At the PET-OMat-S (machine-learned potential) level, Cr5NiSe8 (P2/m) shows a shear modulus (Hill average) of 31.93 GPa, a Young's modulus (Hill average) of 81.11 GPa, a Poisson's ratio (Hill average) of 0.270, a longitudinal speed of sound in a polycrystal of 4.157 km/s, a transverse speed of sound in a polycrystal of 2.333 km/s and an elastic Debye temperature of 288.6 K.

At the SevenNet-0 (machine-learned potential) level, monoclinic AgSeO3 (P2_1/m, No. 11) (using the AgTeO3 cell parameters) shows a shear modulus (Hill average) of 16.08 GPa, a Young's modulus (Hill average) of 41.40 GPa, a Poisson's ratio (Hill average) of 0.288, a longitudinal speed of sound in a polycrystal of 3.154 km/s, a transverse speed of sound in a polycrystal of 1.722 km/s and an elastic Debye temperature of 235.1 K.

According to r2SCAN, orthorhombic B3AlP3As (Pmm2, No. 25) has a shear modulus (Hill average) of 108.2 GPa, a Young's modulus (Hill average) of 256.4 GPa, a Poisson's ratio (Hill average) of 0.184, a Vickers hardness (empirical estimate) of 16.34 GPa and a longitudinal speed of sound in a polycrystal of 9.143 km/s.

At the PET-OMat-S (machine-learned potential) level, tetragonal Ag2Rh5 (I4/mmm, No. 139) shows a shear modulus (Hill average) of 81.73 GPa, a Young's modulus (Hill average) of 211.6 GPa, an elastic constant C11 of 336.3 GPa, an elastic constant C12 of 81.82 GPa, an elastic constant C13 of 121.6 GPa and an elastic constant C33 of 230.3 GPa.

According to MACE-MPA-0 (machine-learned potential), tetragonal Ti3Co2Cu2 (I4/mmm, No. 139) has a shear modulus (Hill average) of 58.13 GPa, a Young's modulus (Hill average) of 154.9 GPa, an elastic constant C11 of 209.0 GPa, an elastic constant C12 of 145.2 GPa, an elastic constant C13 of 128.1 GPa and an elastic constant C33 of 175.8 GPa.

At the PET-MAD-S 1.6 (machine-learned potential) level, cubic BeMg3S4 (P-43m, No. 215) shows a shear modulus (Hill average) of 26.26 GPa, a Young's modulus (Hill average) of 69.66 GPa, an elastic constant C11 of 87.79 GPa, an elastic constant C12 of 56.30 GPa, an elastic constant C44 of 37.00 GPa and a Poisson's ratio (Hill average) of 0.326.

At the PET-OMat-S (machine-learned potential) level, tetragonal Ta5Cr4Co (P4/mmm, No. 123) shows a shear modulus (Hill average) of 68.63 GPa, a Young's modulus (Hill average) of 185.8 GPa, an elastic constant C11 of 340.6 GPa, an elastic constant C12 of 151.2 GPa, an elastic constant C13 of 142.8 GPa and an elastic constant C33 of 348.8 GPa.

According to PET-OMAD-S (machine-learned potential), tetragonal Sr2CdAg4Ga3 (P-4m2, No. 115) has a shear modulus (Hill average) of 16.52 GPa, a Young's modulus (Hill average) of 45.27 GPa, an elastic constant C11 of 77.87 GPa, an elastic constant C12 of 36.21 GPa, an elastic constant C13 of 56.17 GPa and an elastic constant C33 of 77.94 GPa.